DFT results

With DFT (r2SCAN), we obtain for cubic MoNb (#221) an occupation n_4d per Nb atom of 4.1, a centroid of the occupied Nb 4d PDOS (EF = 0) of -2.09 eV, an occupation n_4d per Mo atom of 5.2 and a centroid of the occupied Mo 4d PDOS (EF = 0) of -2.00 eV.
With r2SCAN+U, we obtain for monoclinic Ge2MgNiO6 (#15) an occupation n_3d per Ni atom of 8.2, a nickel 3d band centre (filled states only, valence band top at zero) of -2.14 eV, an occupation n_4s per Ge atom of 0.5, a germanium 4s band centre (filled states only, valence band top at zero) of -7.69 eV, an occupation n_4p per Ge atom of 1.0 and a germanium 4p band centre (filled states only, valence band top at zero) of -4.56 eV.
With r2SCAN+U, we obtain for Sr2YMn2AlO7 (Ima2) an occupation n_2p per O atom of 5.2 and an oxygen 2p band centre (filled states only, valence band top at zero) of -4.15 eV.
With r2SCAN+rVV10, we obtain for C16H9MnO6 (P-1) an occupation n_2p per O atom of 4.5 and an oxygen 2p band centre (filled states only, valence band top at zero) of -4.78 eV.